crystal, space group, case, method, mean phonon thermal conductivity κ_ph at room temperature from the Peierls-Boltzmann equation with a learned interatomic potential [W/(m·K)], "lattice thermal conductivity (LTC) along the highest-LTC direction, MLFF-based BTE, 300 K [W/(m·K)]", "phonon thermal conductivity κ_ph in the direction where it is lowest, from the Boltzmann equation with an ML potential at room temperature [W/(m·K)]", max/min LTC anisotropy at room temperature (MLIP-BTE), "mean phonon thermal conductivity κ_ph at room temperature for isotopically pure material (Boltzmann transport, machine-learned force field) [W/(m·K)]", "mean relative phonon linewidth at room temperature (BTE, machine-learning potential) [%]"
cubic K3SbS3, "P213, No. 198", temperature: 300, "Boltzmann equation in PET-MAD, on a structure that the potential relaxed and DFT didn't", 0.368, 0.37, 0.37, 1.00, 0.37, 7.87